Relaxed structures from a DFT study of the recoil ejection of S from the surface of initially bare Cu(110), then modified (added S: 8.4 per nm²)

They can include metastable forms, forms that only their symmetry keeps from distorting, and reference structures, such as a clean host or a free molecule. Many lattices were held, and may come from another functional. Learned potentials proposed many of the starting structures, and made any amorphous part.

A slab (64 Cu and 6 S atoms), relaxed in r2SCAN with the first 24 atoms held:
70
Lattice="10.07 0 0 0 7.1206 0 0 0 24.8" pbc="T T F"
Cu 1.259 1.78 2
Cu 3.776 1.78 2
Cu 6.294 1.78 2
Cu 8.811 1.78 2
Cu 1.259 5.34 2
Cu 3.776 5.34 2
Cu 6.294 5.34 2
Cu 8.811 5.34 2
Cu 0 0 3.259
Cu 2.518 0 3.259
Cu 5.035 0 3.259
Cu 7.552 0 3.259
Cu 0 3.56 3.259
Cu 2.518 3.56 3.259
Cu 5.035 3.56 3.259
Cu 7.552 3.56 3.259
Cu 1.259 1.78 4.517
Cu 3.776 1.78 4.517
Cu 6.294 1.78 4.517
Cu 8.811 1.78 4.517
Cu 1.259 5.34 4.517
Cu 3.776 5.34 4.517
Cu 6.294 5.34 4.517
Cu 8.811 5.34 4.517
Cu 2.515 0 5.804
Cu 5.042 0 5.808
Cu 7.555 0 5.82
Cu 10.061 0 5.801
Cu 2.515 3.56 5.804
Cu 5.041 3.56 5.808
Cu 7.556 3.56 5.82
Cu 10.06 3.56 5.801
Cu 1.235 1.78 7.074
Cu 3.796 1.78 7.075
Cu 6.299 1.78 7.094
Cu 8.811 1.78 7.125
Cu 1.235 5.34 7.074
Cu 3.796 5.34 7.075
Cu 6.299 5.34 7.093
Cu 8.811 5.34 7.125
Cu 2.507 0 8.286
Cu 2.507 3.56 8.286
Cu 5.064 0 8.373
Cu 7.566 0 8.39
Cu 10.058 0 8.367
Cu 5.064 3.56 8.373
Cu 7.567 3.56 8.39
Cu 10.058 3.56 8.367
Cu 1.276 1.78 9.635
Cu 3.786 1.78 9.632
Cu 6.29 1.78 9.646
Cu 1.276 5.34 9.635
Cu 3.786 5.341 9.632
Cu 6.29 5.34 9.646
Cu 8.831 1.78 9.728
Cu 8.831 5.34 9.727
S 2.574 0 10.69
S 2.577 3.561 10.69
Cu 4.974 0 10.942
Cu 4.975 3.56 10.944
Cu 0.153 0 11.024
Cu 7.481 0 10.959
Cu 0.152 3.56 11.025
Cu 7.481 3.561 10.959
S 9.297 1.78 12.056
S 9.297 5.34 12.056
Cu 7.182 1.779 12.673
Cu 7.184 5.341 12.675
S 5.932 -0.001 12.924
S 5.936 3.56 12.926
